Simulation summary

Fe2RhSi in F-43m was studied in r²SCAN, where its mass density equals 8.39 g/cm3, its crystal binding energy relative to isolated atoms equals 5.27 eV atom⁻¹ and its density of states at the Fermi energy equals 0.37 per eV per atom.
Within r²SCAN, LiPO2F2 in #12 is found to have a mass density of 2.00 g/cm3, an energy above the convex hull of competing phases of -20 meV/atom and a crystal binding energy relative to isolated atoms of 4.75 eV atom⁻¹.